Simulation summary

Formula & Case & Method & Shortest Ge–Mo interatomic distance involving the solute [angstrom] & Bader charge of the Ge solute [e] & Voronoi volume V$_V$ of solute Ge [Å³] \\
\hline
Ge at the Σ5 (001) twist grain boundary in bcc Mo & most stable site, one solute atom per 0.99 nm² & r²SCAN & 2.55 & -0.66 & 15.6 \\